Crystal & Symmetry & Case & Theory & Result \\
\hline
ordered CuGaS0.5Se1.5 & C2 & - & AM05 & volume 21.3 Å³/atom \\
intermetallic MgHfRuRh & F-43m & - & PBEsol & calculated band gap 0.00 eV \\
intermetallic Fe5NiGa2 & I4/mmm & - & LDA & magnetic moment 1.44 μB/atom \\
Ba2NbS2Se2 & I4/mmm & - & PET-OMat-S (machine-learned potential) & shear modulus (Hill average) 27.32 GPa; Young's modulus (Hill average) 70.01 GPa; elastic constant C11 114.7 GPa; elastic constant C12 36.09 GPa; elastic constant C13 25.77 GPa; elastic constant C33 83.30 GPa \\
ordered In0.6Ga0.4As & Imm2 & - & r2SCAN & volume 26.1 Å³/atom \\
ordered Sn0.4Si0.2Ge0.4 & Imm2 & - & SevenNet-l3i5 (machine-learned potential) & shear modulus (Hill average) 18.38 GPa; Young's modulus (Hill average) 50.03 GPa; highest zone-centre vibration of the computed cell 327.2 cm⁻¹; energy of mixing from Sn2Si3 and Sn2Ge3 in the Imm2 structure -12.62 meV/atom; Poisson's ratio (Hill average) 0.361; Vickers hardness (empirical estimate) 2.776 GPa \\
intermetallic TiRu3 & P6_3/mmc & - & r2SCAN & formation energy -0.22 eV/atom \\
AsGa3P2 & I-4m2 & -3% biaxial strain in the (001) plane & DD-r²SCANH & calculated band gap 1.82 eV \\